Simulation summary

crystal & system & theory & Cu–O(ligand) distance (mean) [Å] & mean copper–oxygen distance for inner-sphere water ligands [Å] & number of H-bonds donated by the solute to the outer waters & n$_{HB}$ accepted from outer-shell waters \\
\hline
[Cu(NO$_3$)$_2$(H$_2$O)$_2$]− in water & tetrahedral, singlet, ligand bound by 2 O; ligand, in any protonation state: nitrate & B3LYP-D4/C-PCM with 12 explicit outer waters & 2.233 & 2.072 & 2 & 9 \\
aqueous [Cu(CO3)(H2O)]⁻ & linear, singlet, ligand bound by 1 O; ligand, in any protonation state: carbonate & B3LYP-D4/C-PCM with 12 explicit outer waters & 1.868 & 1.900 & 2 & 6 \\